First-principles data

crystal	space group	functional	result
ZrTiC₂	R3̄m, no. 166	r²SCAN	ω_p 3.62 eV; root-mean-square Fermi velocity 6.71 ×10⁵ m/s; ρ_0 × λ 26.3 ×10⁻¹⁶ Ω m²; minimum plasma frequency 3.54 eV; maximum Drude plasma frequency 3.76 eV; ρλ product along the best axis 23.6 ×10⁻¹⁶ Ω m²
BaMgCr₂O₈	P3̄m1, no. 164	r²SCAN shifted to the HSE06 gap	ordinary-ray index of refraction at a wavelength of 589 nm 2.05; n (E ∥ c, λ = 589 nm) 2.01